Computed values

compound; symmetry; functional; enthalpy of mixing ΔH_mix from the R3m end members HfSeH2 and ZrSeH2 [meV atom⁻¹]
ordered Hf0.75Zr0.25SeH2; R3m; WC; -0.289